Compound, Symmetry, Method, Result
CdSnSbP, Cc, r2SCAN+rVV10, field gradient Vzz (Cd) 5.23 ×10²¹ V/m²; field gradient's asymmetry (Cd) 0.96; field gradient Vzz (Sn) -1.14 ×10²¹ V/m²; field gradient's asymmetry (Sn) 0.53; field gradient Vzz (Sb) -26.4 ×10²¹ V/m²; field gradient's asymmetry (Sb) 0.61
AgMnOTe, P4/nmm, r²SCAN, log moment slope with log volume 0.21; hydrostatic bulk modulus 56.6 GPa
Ti₂YO₅, Pmmn, HSE06, calculated least direct gap 0.52 eV
Al₃CuPt₄Ca₂, P4̄m2, r²SCAN, colour CIELAB (L*) 83; colour CIELAB (a*) -2; colour CIELAB (b*) 9; colour CIELAB (C*) 9
CuRhMg₄, P4/mmm, r²SCAN, bulk modulus 67 GPa
Zn₅Ni₄Mn, P4/mmm, r²SCAN, resistivity times mean free path along worst axis 13.7 ×10⁻¹⁶ Ω m²
HfCrLiSe₄, P2/m, r²SCAN, calculated least direct gap 1.12 eV; calculated band gap with spin-orbit coupling 0.91 eV
V₂FeO₆, P1, HSE06, calculated band gap 1.32 eV